Simulation summary

| formula | symmetry | case | theory | remark | result |
|---|---|---|---|---|---|
| BiCoO3 | R3c, rhombohedral | - | vdW-DF-C09 | doubtful | mean density of states in a window of roughly ±0.2 eV centred on EF 0.354 states/eV per atom |
| BaSi | Cmcm, orthorhombic | - | rSCAN | - | mean density of states in a window of roughly ±0.2 eV centred on EF 0.252 states/eV per atom; average band velocity magnitude at EF 3.245 10⁵ m/s |
| Nb2Te3Se | - | ultrathin sheet, cell parameters taken from Hf2Te3Se | GGA-PBE | - | mean density of states in a window of roughly ±0.2 eV centred on EF 1.031 states/eV per atom |
| RbGaCuN2 | P-4m2, tetragonal | uniaxially strained by +3% along [001] | PBE+D3(BJ)+SOC | - | mean density of states in a window of roughly ±0.2 eV centred on EF 0.802 states/eV per atom |